magnesium tin nitride in P3m1 / PBEsol / lowest optical phonon at the zone centre (negative if imaginary): 125.8 cm⁻¹
ordered Si0.5Ge0.5O2 in Cmmm / PBE / lowest optical phonon at the zone centre (negative if imaginary): 184.9 cm⁻¹ / mean electronic relative permittivity: 3.942 / long-wavelength refractive index (mean over directions): 1.986